| crystal | symmetry | system | theory | remark | result |
|---|---|---|---|---|---|
| SiBrCl3(ads) → SiCl3(ads) + Br(ads) on Si-terminated Mo5Si3(110) | - | - | r2SCAN+rVV10//rev-vdW-DF2 | the same calculation in rev-vdW-DF2 missed its lab check; DFT didn't follow the whole path | activation barrier from the adsorbed reactant 0.53 eV; energy of the transition state relative to the gas-phase reactant 0.06 eV |
| TlCu6S4 | I4/mmm | r2SCAN structure | HSE06 hybrid DFT | - | product ρλ of resistivity and mean free path (constant mean free path, along a) 27.7 ×10⁻¹⁶ Ω m²; product ρλ of resistivity and mean free path (constant mean free path, along c) 155 ×10⁻¹⁶ Ω m²; product ρλ of resistivity and mean free path (constant mean free path, from the conductivity's mean over directions) 38.2 ×10⁻¹⁶ Ω m² |
| rock salt magnesium oxide | - | Ge diffusing interstitially, path: the lowest for long-range travel, charge +2 | r2SCAN meta-GGA | a rival form or path lies close; not checked against measurements | migration barrier at a hydrostatic volume change of -1.5% 1.819 eV; migration barrier at a hydrostatic volume change of +1.5% 1.705 eV; migration barrier at -2% biaxial strain in the (001) plane in the most favourable orientation 1.573 eV; migration barrier at +2% biaxial strain in the (001) plane in the most favourable orientation 1.266 eV; migration barrier at -1% strain under uniaxial stress along [110] in the most favourable orientation 1.770 eV; migration barrier at +1% strain under uniaxial stress along [110] in the most favourable orientation 1.642 eV |
| Cu | Fm-3m | in compression along [111], other stresses relaxed | RPBE | past the first instability in r2SCAN | true compressive stress (at 14% compressive strain) 23.5 GPa; true compressive stress (at 16% compressive strain) 24.1 GPa; true compressive stress (at 18% compressive strain) 23.6 GPa; true compressive stress (at 20% compressive strain) 22.1 GPa |
| gallium nitride (GaN) | No. 186 | slip by 1/3[1-100] on the (0001) plane, in the glide set, with 10×10²⁰ free holes per cm³ | r2SCAN meta-GGA | - | slip vector length 1.838 Å |
| amorphous Al2O3 with 7.2 OH per nm² | - | reaction OH* + benzotriazole → C6H4N3* + H2O, 1.11 nm² cell, gas at 10 Pa | transition-state theory on HSE06-D3(BJ)//r2SCAN+rVV10 | r2SCAN+rVV10 missed its lab check on sticking probabilities; a higher saddle may lie on the way; includes a surface proton's move; one patch of a glass that a learned potential made; other bonds change too; the slab has a lower form | Arrhenius activation energy of the reaction from the adsorbed state (250 °C) 0.47 eV; log10 of the rate constant of the reaction from the adsorbed state in s⁻¹ (250 °C) 7.8 |
| reaction intermediate of Rh(CH2CHCH2)(CO)2 + AlCl3 → RhCl(CO)2 + Al(CH2CHCH2)Cl2 (ligand exchange, gas phase) | - | singlet, with both the old and the new bonds | ωB97M-V//ωB97X-D3(BJ) | not checked against measurements | enthalpy at 298 K relative to the separated reactants -67.0 kJ/mol |
| H at an O vacancy site in amorphous Ga Zn oxide with Ga and Zn in the atomic ratio 1:2 | - | charge 0, with H bonded to Ga at 1.62 Å, Zn at 1.82 Å, and 2.81 Å from the nearest O | r2SCAN meta-GGA | a learned potential made the glass | Bader charge of H -0.44 e |